ZrCo6Ge6 [P6/mmm] (+1.6% biaxial strain in the (11-20) plane, other dimensions held) was studied in GGA-PBEsol, where its density of electronic states g(E) within roughly 0.4 eV on either side of the Fermi level equals 0.739 states/eV per atom. TiMo2NbS8 [P3m1] (+2% biaxial strain in the (0001) plane, other dimensions held) was studied in PBE+D3(BJ), where its density of electronic states g(E) within roughly 0.4 eV on either side of the Fermi level equals 0.322 states/eV per atom, its ΔE vs. the undeformed cell equals 10.10 meV per atom and its avg. in-plane stress (+ = tension) equals 4.744 GPa. Ti2SiGe3 [C2221] was studied in r²SCAN, where its density of electronic states g(E) within roughly 0.4 eV on either side of the Fermi level equals 0.332 states/eV per atom and its ΔE vs. C2 order equals -5.746 meV per atom. Within DFT-LDA, monoclinic Ta₂Nb₃TiC₆ [Pm, No. 6] (under uniaxial strain of -2.4% in the [010] direction) is found to have a density of electronic states g(E) within roughly 0.4 eV on either side of the Fermi level of 0.339 states/eV per atom. Within GGA-PBE, Fe2SnPb [P-6m2] is found to have a density of electronic states g(E) within roughly 0.4 eV on either side of the Fermi level of 0.836 states/eV per atom, a spin polarization P close to the Fermi level of -24.08 % and a largest atomic spin magnetic moment of 1.974 μB. Within GGA-PBEsol, hexagonal Sr₅Bi₃ [P6₃/mcm, No. 193] is found to have a density of electronic states g(E) within roughly 0.4 eV on either side of the Fermi level of 0.324 states/eV per atom. Within GGA-PBE, hexagonal VNb₂N₃ [P6̄2m, No. 189] is found to have a density of electronic states g(E) within roughly 0.4 eV on either side of the Fermi level of 0.301 states/eV per atom. Within GGA-PBEsol, monoclinic Ta₃Co₈Al [C2/m, No. 12] (under 3 GPa) is found to have a density of electronic states g(E) within roughly 0.4 eV on either side of the Fermi level of 0.621 states/eV per atom. Within rVV10, orthorhombic TiMo₂TaS₈ [Pmm2, No. 25] is found to have a density of electronic states g(E) within roughly 0.4 eV on either side of the Fermi level of 0.514 states/eV per atom. pyrite-type IrS₂ was studied in PBE+D3(BJ), where its density of electronic states g(E) within roughly 0.4 eV on either side of the Fermi level equals 0.669 states/eV per atom, its modulus of rigidity (Hill average) equals 95.32 GPa, its aggregate Young's modulus Y (VRH) equals 243.1 GPa and its ΔE relative to Pnma equals 71.70 meV per atom. Within GGA-PBE, tetragonal Mo₅Ge₃ [I4/mcm, No. 140] ((001) plane strained biaxially by +0.8%) is found to have a density of electronic states g(E) within roughly 0.4 eV on either side of the Fermi level of 0.680 states/eV per atom, a ΔE vs. the undeformed cell of 2.572 meV per atom and an avg. in-plane stress (+ = tension) of 3.230 GPa. Within GGA-PBEsol, TaNbO4 [Pmmm] (at 3 GPa) is found to have a density of electronic states g(E) within roughly 0.4 eV on either side of the Fermi level of 0.423 states/eV per atom. Within DFT-LDA, rhombohedral Y₂Sc₅N₇ [R3̄m, No. 166] ((0001) plane strained biaxially by +1%) is found to have a density of electronic states g(E) within roughly 0.4 eV on either side of the Fermi level of 0.047 states/eV per atom, a ΔE vs. the undeformed cell of 3.196 meV per atom and an avg. in-plane stress (+ = tension) of 4.484 GPa. Within GGA-PBE, monoclinic CoNiAl₂ [Pm, No. 6] is found to have a density of electronic states g(E) within roughly 0.4 eV on either side of the Fermi level of 0.545 states/eV per atom, a spin polarization P close to the Fermi level of 3.00 %, a largest atomic spin magnetic moment of 0.476 μB and a ΔE vs. P2/m order of 2.325 meV per atom. Within vdW-DF-C09, tetragonal HfZr₂NbO₈ [P4̄m2, No. 115] (remark: doubtful) is found to have a density of electronic states g(E) within roughly 0.4 eV on either side of the Fermi level of 0.251 states/eV per atom. Within GGA-PBEsol, WMoN2 [Imm2] (-2.4% uniaxial strain along [010]) is found to have a density of electronic states g(E) within roughly 0.4 eV on either side of the Fermi level of 0.530 states/eV per atom.